{"formula": "amorphous Si₃₆N₂₂C₂₈H₅₄ (SiCN:H, [H] = 39 at.%)", "case": "one CH4 molecule, site of lowest insertion energy in one supercell, nearest atom of the unperturbed glass 2.33 Å from its center, tightest contact H–H 2.15 Å", "xc": "r²SCAN+rVV10", "remark": "not checked against measurements; the glass is a bond-switching model", "incorporation energy relative to the isolated gas species (negative if bound) [eV]": -0.22, "ZPE term in the dissolution energy [eV]": 0.07}
{"formula": "[ZrF(OH)₂(H₂O)₄]⁺ cation in water", "case": "heptacoordinate PBP geometry, S = 0", "xc": "ωB97M-V/SMD//B3LYP-D4 with 12 explicit outer waters", "combined IAO charge of all outer-sphere H2O molecules [e]": 0.39}
{"formula": "α-Al2O3", "sg": "R-3c", "case": "Mg on Al's site next to interstitial H, charge -1, spin 1/2, about C3 symmetry, nucleus: Al with 6 O at 1.86 to 1.98 Å, 2.77 Å from the atom with the most spin, mean of 3 alike", "xc": "PBEsol on HSE06 geometries", "remark": "this charge is never the stable one", "²⁷Al CQ [MHz]": -3.73, "Voronoi spin population of the atom [electrons]": 0.000}
{"formula": "bare Ru(0001)", "case": "ordered monolayer of the amine C12H27N (R-NH2 → RNH2*, R = dodecyl), 4.54 molecules per nm², 2 per cell", "xc": "rev-vdW-DF2", "remark": "this kind of calculation missed its lab check; such tilts were far too large", "average cant angle of the tails, measured from the surface normal [°]": 39.5}
{"formula": "Ta(CH₃O)₂* + H* -> Ta(CH₃O)* + CH₃OH* step on the Al-terminated Al₃Ta(110) slab", "xc": "harmonic transition-state theory on RPBE//rev-vdW-DF2", "remark": "the saddle is only one stage's, and another may be higher; DFT didn't follow the whole path", "log10 of the forward rate constant in s⁻¹ at 200 °C, per site at unit coverages": -0.7, "log10 of the forward rate constant in s⁻¹ at 300 °C, per site at unit coverages": 1.9, "log10 of the forward rate constant in s⁻¹ at 400 °C, per site at unit coverages": 3.7, "300 °C reverse rate constant per site at unit coverages, log10(k/s⁻¹)": 8.0}
{"formula": "the reaction Ta(NH3)Cl5* → TaCl5* + NH3* on N-terminated ε-TaN(10-11)", "xc": "harmonic transition-state theory on rev-vdW-DF2", "remark": "this method missed its lab check on barriers; the barrier may be far too high, as the path may not begin at the reactant's lowest pose; only an estimate, as no saddle converged", "log10(k1/s⁻¹), forward step, T = 200 °C": 7.6, "log10(k1/s⁻¹), forward step, T = 300 °C": 8.5, "log10(k1/s⁻¹), forward step, T = 400 °C": 9.1, "300 °C reverse rate constant per site at unit coverages, log10(k/s⁻¹)": -0.1}
{"formula": "free-standing HfO₂ slab (parent phase: polar orthorhombic Pca21, orientation: (110), cation layers: 8)", "case": "c-axis polarization, NH-for-O substitution on both sides of the slab (3 per side, cell area 36 Å²)", "xc": "r²SCAN+rVV10", "remark": "not checked against measurements", "average metal–NH bond length of surface μ_3-NH [angstrom]": 2.19, "average Bader charge of surface NH bonded to 3 cations [e]": -1.20, "avg. M–NH₂ bond length (surface NH₂, bound to 1 cation) [angstrom]": 2.07, "average Bader charge per surface NH₂ with 1 cation neighbor [e]": -0.63, "mean cation–O bond length for 3-coordinate O at the surface [angstrom]": 2.10, "average Bader charge of 3-fold coordinated surface O [e]": -1.33}
{"formula": "gas-phase reaction Si(CH3)3(OCH(CH2N(CH3)2)(CH3)) → CH3CHCHN(CH3)CH3 + Si(CH3)3(OH)", "xc": "r²SCAN-D4//PBE0-D3(BJ)", "remark": "not checked against measurements", "298 K enthalpy of reaction [kJ mol⁻¹]": 32.7}
{"formula": "amorphous InGaZnO₄ cooled from the melt at 3 K/ps", "case": "Zn atom (bonded to 4 O; 2.46 Å from the defect) at interstitial H (charge -1; as a hydroxyl; nearest metals Ga at 2.4 Å, Zn at 2.5 Å, Zn at 2.9 Å, Zn at 2.9 Å and Ga at 3.1 Å)", "xc": "r²SCAN", "remark": "such values missed their lab check; a learned potential made the glass; metals trap two of the electrons, and in HSE06 such forms are almost never as stable as charge +1", "⁶⁷Zn NQCC (C_Q) [MHz]": -13.1, "electric field gradient asymmetry parameter": 0.18}
{"formula": "Au_6/O-TiN(111) (full O layer on the next N sites)", "case": "most stable structure located, not reacted with the substrate", "xc": "RPBE", "remark": "the same calculation in r2SCAN+rVV10 missed its lab check; a larger cell may hold a lower, longer shape; rests on an intact structure that is metastable against reacting with the surface; an idealized termination", "binding energy per atom relative to isolated adatoms (positive = bound) [eV]": 1.63, "detachment energy of one atom to an isolated adatom [eV]": 2.06, "ΔE of fission into supported clusters of size 3 and 3 [eV]": 2.44}
{"formula": "a-SiOC (9 at.% C, H-free, Si₄₂C₁₀O₆₄ supercell)", "case": "reaction Si-C + HF → Si-F + H-C of one molecule with one Si-C bond, averaged over 3 representative bonds", "xc": "rev-vdW-DF2 on r²SCAN+rVV10 geometries", "remark": "barely checked against measurements; the glass is a bond-switching model; probably about 0.2 eV too low, to judge by coupled cluster on molecules", "ETS (vs. free gas + empty glass) [eV]": 2.07, "E_act with respect to the molecule's most favorable state next to the bond [eV]": 2.18}
{"formula": "beta-Si₃N₄", "case": "Al replacing Si complexed with a missing N atom (AlSi–VN), charge -1, spin 1/2, on the N site with 3 Si at a mean 1.73 Å, about Cs symmetry, nucleus: Si with 3 N at 1.76 to 1.78 Å, with the most spin", "xc": "PBEsol on HSE06 geometries", "remark": "the isotropic part lacks core polarization", "isotropic hyperfine constant a(²⁹Si) [MHz]": -683, "anisotropic HF interaction constant b for ²⁹Si (defined by A∥ = a + 2b) [MHz]": -30.1}
{"formula": "the gas-phase reaction SiH3N(CH3)2 → SiHN(CH3)2 + H2", "xc": "transition-state theory on PBE0-D3(BJ) with Lindemann falloff", "remark": "the same calculation in ωB97M-V missed its lab check on main-group rates", "log10 of the pressure-dependent rate constant in s⁻¹ at 300 °C and 100 Pa of N₂": -8.7}
{"formula": "Pd₂Nb", "sg": "Immm, #71", "xc": "r²SCAN", "lattice constant a [angstrom]": 2.8291, "lattice constant b [angstrom]": 3.928, "c lattice constant [angstrom]": 8.4125}
{"formula": "α-GaN", "case": "Ga on the N site (GaN), charge -1, spin 1/2, about Cs symmetry, nucleus: Ga with 4 N at 1.92 to 1.96 Å, 4.99 Å from the atom with the most spin, mean of 2 alike", "xc": "r²SCAN on HSE06 geometries", "CQ(⁶⁹Ga) [MHz]": 5.82, "Voronoi spin population of the atom [electrons]": 0.007}
{"formula": "gaseous dicobalt hexacarbonyl tert-butylacetylene (CCTBA)", "case": "Co atom (bonded to 5 C and Co; one of 2 alike), free molecule", "xc": "r²SCAN+rVV10", "smallest bond length d(Co–C) [angstrom]": 1.75, "longest Co–C bond length [angstrom]": 1.96, "interatomic distance between bonded Co atoms [angstrom]": 2.45}